We ran HSE06 on BaAuScSe3 [Cmcm] and found that its theoretical band gap is 1.61 eV.

When FrRb2PtO4 [Immm] is calculated with HSE06, the theoretical band gap is 2.17 eV.

When C16H12N2 [P21/c] is calculated with HSE06, the theoretical band gap is 2.95 eV.

When KNaBi2Cl8 [P2/m] is calculated with HSE06, the theoretical band gap is 3.35 eV.

We ran HSE06 on NbVS4 [Pm] and found that its theoretical band gap is 1.02 eV.

When Tl2InSbBr6 [R3] is calculated with HSE06, the theoretical band gap is 2.33 eV.

When K2Sc2Bi2S [I4/mmm] is calculated with HSE06, the theoretical band gap is 0.00 eV.

We ran HSE06 on GdBiTe3 [R3m] and found that its theoretical band gap is 1.42 eV.

We ran HSE06 on VSb(PO4)2 [P21/m] and found that its theoretical band gap is 3.18 eV.

We ran HSE06 on K4Na2Si6O15 [C2/c] and found that its theoretical band gap is 5.99 eV.

We ran HSE06 on CsLuMnS3 [Cmcm] and found that its theoretical band gap is 3.26 eV.

When KGdAu2Sb2 [P-3m1] is calculated with HSE06, the theoretical band gap is 0.00 eV.

We ran HSE06 on zinc tungstate [C2/c] and found that its theoretical band gap is 4.70 eV.

When Ag2CoF4 [Pbca] is calculated with r²SCAN+U, the theoretical band gap is 1.29 eV.

When InVBr4 [C2/m] is calculated with HSE06, the theoretical band gap is 0.33 eV.

We ran HSE06 on MgSn2O3 [Pnma] and found that its theoretical band gap is 1.62 eV.